| crystal | case | theory | isotropic ¹³C hyperfine coupling a [MHz] | axial ¹³C hyperfine coupling b (A∥ = a + 2b) [MHz] | net spin on the atom (in its Voronoi cell) [electrons] |
|---|---|---|---|---|---|
| 4H-SiC | Si vacancy, 4H polytype, charge -3, spin 1/2, on the quasi-cubic site of Si, about Cs symmetry, nucleus: C with 3 Si at 1.78 to 1.79 Å, 3.39 Å from the atom with the most spin, mean of 2 alike | DD-PBE0 on HSE06 geometries | 13.0 | 7.34 | 0.077 |